First-principles data

r2SCAN+U predicts that the barium copper scandium oxide Ba₄Cu₂Sc₂O₉ (Fmmm, no. 69) has a theoretical least direct gap of 1.11 eV and a theoretical band gap with spin-orbit coupling of 1.06 eV.